Simulation summary

monoclinic ordered W<sub>0.75</sub>Mo<sub>0.25</sub>Si<sub>2</sub> (P2/m), Ta on the W site (Ta<sub>W</sub>) (site 1 of 2), sublattice concentration 1/6 by GGA-PBEsol -> substitution energy E<sub>sub</sub> -0.1 eV
monoclinic CaCdMgO<sub>3</sub> (C2/m) by GGA-PBEsol -> Hill shear modulus 33.42 GPa, E<sub>Hill</sub> 90.81 GPa, frequency of the highest optical mode at Γ in the computed cell 537.2 cm⁻¹, VRH Poisson's ratio 0.359, polycrystalline P-wave velocity 5.856 km s⁻¹, polycrystalline transverse sound velocity 2.749 km s⁻¹
SrF<sub>2</sub>, (111) thin film, ~10 Å thick, outermost F replaced by Cl by revPBE+D3(BJ) -> E<sub>vac</sub> − E<sub>CBM</sub> 3.3 eV
orthorhombic InLiSe<sub>2</sub> (010) (Pna2<sub>1</sub>), film thickness 4.3 Å by GGA-PBE -> mean NN distance 2.503 Å, film thickness (nucleus to nucleus) 2.730 Å, minimum atomic pair distance r<sub>min</sub> 2.471 Å
hcp Al (P6<sub>3</sub>/mmc) by GGA-PBEsol -> a-axis lattice constant 2.840 Å, c 4.671 Å, volumetric mass density 2.746 g/cm3, mean NN distance 2.840 Å, minimum atomic pair distance r<sub>min</sub> 2.840 Å [experiment: Al (face-centered cubic, Fm-3m): density 2.6989 g/cm³]
rhombohedral AlB<sub>5</sub>N<sub>6</sub> (R3), neutral N-site vacancy (V<sub>N</sub>) (site 1 of 4), 48-atom supercell, elemental reference states by PET-OMat-S (machine-learned potential) -> formation energy 5.4 eV
beta-Si<sub>3</sub>N<sub>4</sub> (0001), film thickness 5.9 Å by r²SCAN -> γ<sub>surf</sub> 2.9 J m⁻² [experiment: Si3N4 (phase not stated): mean surface energy 1.8 J/m² (powder, clean, not oxidised)]
rhombohedral Cr<sub>2</sub>Ti<sub>2</sub>ZrN<sub>5</sub> (R3m), Ni on the Cr site (Ni<sub>Cr</sub>) (site 1 of 2), sublattice concentration 1/8 by GGA-PBEsol -> density of states N(E) averaged over approximately E<sub>F</sub> ± 0.4 eV 0.511 states/eV per atom, largest local spin magnetic moment μ<sub>spin</sub> 2.042 μB
NbSeSBr2 (Cm) by PET-OMAD-S+D3(BJ) (machine-learned potential) -> bulk elastic modulus 35 GPa
tetragonal ZrHfCN (P4/mmm), neutral H interstitial (H<sub>i</sub>), simulation box of 32 atoms by GGA-PBE -> maximum atomic displacement in the host lattice 0.105 Å
orthorhombic Ga<sub>4</sub>In<sub>2</sub>PAs<sub>5</sub> (Pmm2), neutral As-site vacancy (V<sub>As</sub>) (site 1 of 3), simulation box of 24 atoms by GGA-PBEsol -> mean radial displacement of the defect's first coordination shell (positive outward) -0.191 Å, maximum atomic displacement in the host lattice 0.950 Å
SiO<sub>2</sub>, (100) thin film, film thickness ~8 Å by GGA-PBEsol -> E<sub>vac</sub> − E<sub>CBM</sub> 4.1 eV